Calculated properties

Compound	Space group	Case	Theory	Remark	Result
In5PtZr	No. 123	V_In^× (11-fold site), 28-atom cell	r2SCAN+SOC	-	DOS near EF (about ±0.4 eV) 0.389 states/eV per atom
NbTaVC3	No. 156	Hf_V (site 1 of 2), 16.7% Hf	HSEsol	-	DOS near EF (about ±0.4 eV) 0.310 states/eV per atom
Ag2MgBa3	No. 123	-	r2SCAN+SOC	-	DOS near EF (about ±0.4 eV) 0.866 states/eV per atom
SrZrCu10	Pmmm	-	HSE12	-	DOS near EF (about ±0.4 eV) 0.366 states/eV per atom
Zr2TiCr2N5	No. 160	V_Cr^× (site 1 of 2), 40-atom cell	PBEsol	not the ground state	DOS near EF (about ±0.4 eV) 0.308 states/eV per atom; spin polarisation of the electronic states near the Fermi level -22.30 %; M_tot per cell 12.75 Bohr magnetons; largest local magnetic moment (spin contribution) 1.977 Bohr magnetons
BiCaBa2O6	No. 148	V_Ba^×, 30-atom cell	r2SCAN	-	DOS near EF (about ±0.4 eV) 0.972 states/eV per atom
In3La10Sb3	No. 189	In_i^×, 32-atom cell	r2SCAN	-	DOS near EF (about ±0.4 eV) 0.940 states/eV per atom
Ni5Pt6P	No. 71	-	AM05	-	DOS near EF (about ±0.4 eV) 1.359 states/eV per atom; spin polarisation of the electronic states near the Fermi level -39.44 %; largest local magnetic moment (spin contribution) 0.678 Bohr magnetons
WIrO5	No. 38	N_O (next to 2 W), 5% N	HSE03	-	DOS near EF (about ±0.4 eV) 0.208 states/eV per atom
Sc2C	No. 164	W_Sc, 1 in 18	MS1	-	DOS near EF (about ±0.4 eV) 0.778 states/eV per atom
NiPt2Co2Fe11	No. 25	W_Fe (site 5 of 7), 1 in 22	r2SCAN+rVV10	-	DOS near EF (about ±0.4 eV) 0.636 states/eV per atom; spin polarisation of the electronic states near the Fermi level -49.44 %; M_tot per cell 71.31 Bohr magnetons; largest local magnetic moment (spin contribution) 3.153 Bohr magnetons
AlGa4Co	No. 140	Al_Ga^×, 24-atom cell	LDA	-	DOS near EF (about ±0.4 eV) 0.389 states/eV per atom
AlIrMo4Nb2	No. 6	C_i^×, 32-atom cell	r2SCAN	-	DOS near EF (about ±0.4 eV) 0.810 states/eV per atom
PtLu2	No. 62	-	rMS-RPBEl	-	DOS near EF (about ±0.4 eV) 0.835 states/eV per atom
PtPd2In	P4/mmm	Au substituting for Pd, 25% Au	PBEsol	-	DOS near EF (about ±0.4 eV) 0.553 states/eV per atom
Al3Sc5	No. 12	Zn_Al (next to 12 Sc), 1 in 12	HISS	-	DOS near EF (about ±0.4 eV) 0.564 states/eV per atom
ZnRhSc2	No. 225	V_Rh^×, 32-atom cell	optB88-vdW	-	DOS near EF (about ±0.4 eV) 0.701 states/eV per atom
GaHf2N	No. 166	Zr_Hf, 1 in 14	r2SCAN	-	DOS near EF (about ±0.4 eV) 0.332 states/eV per atom
Nb6AlMg2C3	No. 8	-	LDA	-	DOS near EF (about ±0.4 eV) 0.479 states/eV per atom
Ta2V3Ni	R-3m	Mo substituting for Ta, 1 in 8	r2SCAN	-	DOS near EF (about ±0.4 eV) 1.071 states/eV per atom
Cu2BaP4	No. 70	As_P, 1 in 24	WC	-	DOS near EF (about ±0.4 eV) 0.180 states/eV per atom
BaSi2	No. 191	K_Ba, 1 in 12	r2SCAN	-	DOS near EF (about ±0.4 eV) 0.521 states/eV per atom
Mg5Rh6Bi	C2/m	-	HSE06	-	DOS near EF (about ±0.4 eV) 0.277 states/eV per atom
GaCoCuO4	No. 74	Pb_Co, 1 in 4	PBEsol	not the ground state; doubtful: the cell isn't fully relaxed	DOS near EF (about ±0.4 eV) 0.575 states/eV per atom; spin polarisation of the electronic states near the Fermi level -8.41 %; M_tot per cell 9.328 Bohr magnetons; largest local magnetic moment (spin contribution) 2.527 Bohr magnetons
ordered Hf0.5Ti2.5NbN4	No. 139	V_N^× (next to 1 Hf, 2 Nb and 3 Ti), 32-atom cell	PBEsol	-	DOS near EF (about ±0.4 eV) 0.446 states/eV per atom
PtCu3	Pm-3m	Ru substituting for Pt, 1 in 8	WC	-	DOS near EF (about ±0.4 eV) 0.604 states/eV per atom; M_tot per cell 0.008 Bohr magnetons; largest local magnetic moment (spin contribution) 0.005 Bohr magnetons
Co3Ru3Ta2	No. 25	Ni_Co (site 1 of 2), 1 in 12	r2SCAN+rVV10	-	DOS near EF (about ±0.4 eV) 1.004 states/eV per atom
Hf6BGe2	No. 157	-	r2SCAN	-	DOS near EF (about ±0.4 eV) 0.576 states/eV per atom
Cr3GaC2	P63/mmc	neutral Cr vacancy (6-fold site), 48-atom cell	r2SCAN+rVV10	-	DOS near EF (about ±0.4 eV) 0.463 states/eV per atom; spin polarisation of the electronic states near the Fermi level 50.94 %; M_tot per cell 37.95 Bohr magnetons; largest local magnetic moment (spin contribution) 1.907 Bohr magnetons
Sc3SbSe2	No. 15	S_Se (site 1 of 2), 1 in 12	HSE06	-	DOS near EF (about ±0.4 eV) 0.370 states/eV per atom
Ga2Ag3Ca	No. 191	-	PBEsol+D3(BJ)	-	DOS near EF (about ±0.4 eV) 0.397 states/eV per atom
Ga2CuRh4Fe	No. 123	V_Rh^×, 32-atom cell	r2SCAN	-	DOS near EF (about ±0.4 eV) 0.445 states/eV per atom; spin polarisation of the electronic states near the Fermi level -24.26 %; M_tot per cell 18.64 Bohr magnetons; largest local magnetic moment (spin contribution) 3.459 Bohr magnetons